| formula | system | method | remark | result |
|---|---|---|---|---|
| single Mo atom on freestanding 1T-SnS2 monolayer with two S vacancies at nearest sites on opposite faces | - | HSE06+rVV10 on r²SCAN+rVV10 geometries | the same calculation in r2SCAN+rVV10 missed its lab check | energy relative to the free atom (at the transition state for passing through) -3.00 eV; energy relative to an adatom on the pristine sheet (at the transition state for passing through) 0.53 eV |
| one Rh atom on free-standing monolayer 1T-PtSe2 with two Se vacancies, one in each face and as close as they can be | - | HSE06+rVV10 on r²SCAN+rVV10 geometries | the same calculation in r2SCAN+rVV10 missed its lab check | energy relative to the free atom (at the transition state for passing through) -3.13 eV; energy relative to an adatom on the pristine sheet (at the transition state for passing through) -0.65 eV |
| lone W atom on free-standing graphene with a divacancy edge-decorated by one H per rim atom (4 rim atoms) | - | HSE06+rVV10 on r²SCAN+rVV10 geometries | the same calculation in r2SCAN+rVV10 missed its lab check | energy relative to the free atom (at the transition state for passing through) 0.18 eV; energy relative to an adatom on the pristine sheet (at the transition state for passing through) 0.73 eV |
| single Hf atom on freestanding 1T-ZrS2 monolayer with two S vacancies at nearest sites on opposite faces | - | HSE06+rVV10 on r²SCAN+rVV10 geometries | the same calculation in r2SCAN+rVV10 missed its lab check; includes a lasting relaxation of the sheet; the empty opening is metastable | energy relative to the free atom (at the transition state for passing through) -4.29 eV; energy relative to an adatom on the pristine sheet (at the transition state for passing through) 1.10 eV |
| lone Cl atom on a single substrate-free layer of pristine 2D h-BN | - | rev-vdW-DF2 on r²SCAN+rVV10 geometries | r2SCAN+rVV10 missed the one such barrier measured; bonds of the sheet break open; partly strain, at r2SCAN+rVV10's lattice constant | energy relative to the free atom (at the transition state for passing through) 8.25 eV; energy relative to ½ Cl2 (at the transition state for passing through) 9.66 eV |
| isolated Mn atom on a suspended pristine InSe monolayer | - | rev-vdW-DF2 on r²SCAN+rVV10 geometries | the same calculation in r2SCAN+rVV10 missed its lab check; the top is a crossing of two electronic states; may not be converged | energy relative to the free atom (at the transition state for passing through) -0.86 eV |
| Pt single atom + 2 V_Se (adjacent, both top layer) in free-standing 1H-WSe2 monolayer | - | RPBE on r²SCAN+rVV10 geometries | the same calculation in r2SCAN+rVV10 missed its lab check; the path crosses beside the opening | energy relative to the free atom (at the transition state for passing through) -0.61 eV; energy relative to an adatom on the pristine sheet (at the transition state for passing through) 1.13 eV |
| one Rh atom on free-standing monolayer 1H-MoS2 with O in place of both S atoms of one column | - | r²SCAN+rVV10 | this method missed its lab check | energy relative to the free atom (at the transition state for passing through) 0.64 eV; energy relative to bulk Rh (at the transition state for passing through) 6.43 eV; energy relative to an adatom on the pristine sheet (at the transition state for passing through) 3.62 eV |
| H/V_C-graphene (one H atom, single vacancy, free-standing sheet) | - | r²SCAN+rVV10 | r2SCAN+rVV10 missed the one such barrier measured | energy relative to the free atom (at the transition state for passing through) -3.70 eV; energy relative to ½ H2 (at the transition state for passing through) -1.37 eV; energy relative to an adatom on the pristine sheet (at the transition state for passing through) -2.85 eV |
| single Nb atom on free-standing graphene with a six-atom vacancy (one ring removed) whose 6 edge atoms are each terminated by one H | - | rev-vdW-DF2 on r²SCAN+rVV10 geometries | the same calculation in r2SCAN+rVV10 missed its lab check; the highest hop lies on one face, not in the crossing | energy relative to the free atom (at the transition state for passing through) -1.34 eV; energy relative to an adatom on the pristine sheet (at the transition state for passing through) 0.12 eV |
| Cr/1H-WS2 free-standing monolayer with a four-S vacancy cluster made of two adjacent empty columns (one Cr atom) | - | rev-vdW-DF2 on r²SCAN+rVV10 geometries | the same calculation in r2SCAN+rVV10 missed its lab check; a lower path may be missing | energy relative to the free atom (at the transition state for passing through) -1.18 eV; energy relative to an adatom on the pristine sheet (at the transition state for passing through) -0.11 eV |
| Cu single atom on a free-standing 1H-MoSe2 monolayer with a single O-for-Se substitution in the top Se layer | - | rev-vdW-DF2 on r²SCAN+rVV10 geometries | the same calculation in r2SCAN+rVV10 missed its lab check; the path crosses beside the opening | energy relative to the free atom (at the transition state for passing through) 0.71 eV; energy relative to an adatom on the pristine sheet (at the transition state for passing through) 1.93 eV |
| single Ta atom on S-deficient freestanding monolayer 1T-PtS2, one S atom removed from the top surface | - | RPBE on r²SCAN+rVV10 geometries | the same calculation in r2SCAN+rVV10 missed its lab check; may not be converged | energy relative to the free atom (at the transition state for passing through) -3.44 eV |
| one B atom on free-standing monolayer h-BN with a single N vacancy | the relaxed defect's two sides differ, and one is called the upper | r²SCAN+rVV10 | r2SCAN+rVV10 missed the one such barrier measured; changing places with one of the sheet's atoms may be far easier | energy relative to the free atom (at the transition state for passing through) -6.76 eV; energy relative to an adatom on the pristine sheet (at the transition state for passing through) -6.12 eV |
| single Ti atom on freestanding 1T-HfS2 monolayer with two S vacancies at nearest sites on opposite faces | - | RPBE on r²SCAN+rVV10 geometries | the same calculation in r2SCAN+rVV10 missed its lab check; the highest hop lies on one face, not in the crossing | energy relative to the free atom (at the transition state for passing through) -2.59 eV; energy relative to an adatom on the pristine sheet (at the transition state for passing through) 1.48 eV |
| Ir single atom + V_S(top) in free-standing GaS monolayer | - | HSE06+rVV10 on r²SCAN+rVV10 geometries | the same calculation in r2SCAN+rVV10 missed its lab check; the highest hop lies on one face, not in the crossing | energy relative to the free atom (at the transition state for passing through) -1.59 eV; energy relative to an adatom on the pristine sheet (at the transition state for passing through) 1.57 eV |
| one Mo atom on free-standing monolayer 1H-MoSe2 with one Se vacancy in the upper face | - | rev-vdW-DF2 on r²SCAN+rVV10 geometries | the same calculation in r2SCAN+rVV10 missed its lab check; the top is a crossing of two electronic states | energy relative to the free atom (at the transition state for passing through) -1.42 eV; energy relative to an adatom on the pristine sheet (at the transition state for passing through) -0.31 eV |
| single Cd atom on freestanding graphene with a four-atom vacancy (one C atom and its three neighbours missing) | - | RPBE on r²SCAN+rVV10 geometries | the same calculation in r2SCAN+rVV10 missed its lab check; the saddle is unconfirmed | energy relative to the free atom (at the transition state for passing through) 2.61 eV; energy relative to an adatom on the pristine sheet (at the transition state for passing through) 2.49 eV |
| one Hf atom on free-standing pristine monolayer InSe | - | HSE06+rVV10 on r²SCAN+rVV10 geometries | the same calculation in r2SCAN+rVV10 missed its lab check; the atom pulls one of the sheet's from its place | energy relative to the free atom (at the transition state for passing through) -3.44 eV |
| isolated Pd adatom on free-standing graphene containing a Stone-Wales defect | - | HSE06+rVV10 on r²SCAN+rVV10 geometries | the same calculation in r2SCAN+rVV10 missed its lab check; the highest hop lies on one face, not in the crossing | energy relative to the free atom (at the transition state for passing through) 3.54 eV; energy relative to an adatom on the pristine sheet (at the transition state for passing through) 4.73 eV |
| lone platinum (Pt) atom on free-standing monolayer h-BN with a six-atom vacancy (one ring) singly H-terminated at each of 6 rim atoms | - | RPBE on r²SCAN+rVV10 geometries | the same calculation in r2SCAN+rVV10 missed its lab check; the highest hop lies on one face, not in the crossing | energy relative to the free atom (at the transition state for passing through) -0.75 eV; energy relative to an adatom on the pristine sheet (at the transition state for passing through) 0.27 eV |
| single Ru atom on free-standing graphene with a six-atom vacancy (one ring removed) whose 6 edge atoms are each terminated by one H | - | HSE06+rVV10 on r²SCAN+rVV10 geometries | the same calculation in r2SCAN+rVV10 missed its lab check; a lower path may be missing; an electronic state is unsure | energy relative to the free atom (at the transition state for passing through) -0.46 eV; energy relative to an adatom on the pristine sheet (at the transition state for passing through) 0.90 eV |
| single Li atom on S-deficient freestanding monolayer 1T-HfS2, one S atom removed from the top surface | - | rev-vdW-DF2 on r²SCAN+rVV10 geometries | the same calculation in r2SCAN+rVV10 missed its lab check | energy relative to the free atom (at the transition state for passing through) -0.50 eV; energy relative to an adatom on the pristine sheet (at the transition state for passing through) 2.33 eV |
| Ca single atom + 2 V_S (adjacent, both top layer) in free-standing 1H-MoS2 monolayer | - | rev-vdW-DF2 on r²SCAN+rVV10 geometries | the same calculation in r2SCAN+rVV10 missed its lab check | energy relative to the free atom (at the transition state for passing through) 2.25 eV; energy relative to an adatom on the pristine sheet (at the transition state for passing through) 3.60 eV |
| single P atom on freestanding 1L h-BN with one V_B defect | - | HSE06-D3(BJ) on r²SCAN+rVV10 geometries | r2SCAN+rVV10 missed the one such barrier measured; partly strain, at r2SCAN+rVV10's lattice constant | energy relative to the free atom (at the transition state for passing through) -6.77 eV; energy relative to an adatom on the pristine sheet (at the transition state for passing through) -6.60 eV |
| S/V_C-graphene (one S atom, single vacancy, free-standing sheet) | - | rev-vdW-DF2 on r²SCAN+rVV10 geometries | r2SCAN+rVV10 missed the one such barrier measured; partly strain, at r2SCAN+rVV10's lattice constant | energy relative to the free atom (at the transition state for passing through) -4.61 eV |
| one Mo atom on free-standing monolayer 1H-MoS2 with a vacancy of one Mo and three of its S neighbours (cut from the upper face) | - | rev-vdW-DF2 on r²SCAN+rVV10 geometries | the same calculation in r2SCAN+rVV10 missed its lab check; a lower path may be missing | energy relative to the free atom (at the transition state for passing through) -6.17 eV; energy relative to an adatom on the pristine sheet (at the transition state for passing through) -4.46 eV |
| lone S atom on a single substrate-free layer of pristine 2D h-BN | - | rev-vdW-DF2 on r²SCAN+rVV10 geometries | r2SCAN+rVV10 missed the one such barrier measured; bonds of the sheet break open; partly strain, at r2SCAN+rVV10's lattice constant | energy relative to the free atom (at the transition state for passing through) 5.29 eV |
| one Mo atom on free-standing graphene with a four-atom hole (one C and its three neighbours) whose 6 rim atoms each carry one H | - | r²SCAN+rVV10 | this method missed its lab check; may not be converged | energy relative to the free atom (at the transition state for passing through) -1.24 eV; energy relative to bulk Mo (at the transition state for passing through) 4.75 eV; energy relative to an adatom on the pristine sheet (at the transition state for passing through) -0.94 eV |
| single Pt atom on freestanding pristine monolayer PtSe2 in the 1T phase | - | r²SCAN+rVV10 | this method missed its lab check | energy relative to the free atom (at the transition state for passing through) -1.89 eV; energy relative to bulk Pt (at the transition state for passing through) 4.22 eV |
| Ti single atom on suspended monolayer h-BN with a single V_N defect | - | r²SCAN+rVV10 | this method missed its lab check | energy relative to the free atom (at the transition state for passing through) -0.98 eV; energy relative to bulk Ti (at the transition state for passing through) 3.90 eV; energy relative to an adatom on the pristine sheet (at the transition state for passing through) -0.14 eV |
| one tungsten atom on an unsupported 1H-phase MoS2 monolayer with one sulfur vacancy on the upper side | - | rev-vdW-DF2 on r²SCAN+rVV10 geometries | the same calculation in r2SCAN+rVV10 missed its lab check | energy relative to the free atom (at the transition state for passing through) -2.17 eV; energy relative to an adatom on the pristine sheet (at the transition state for passing through) -0.03 eV |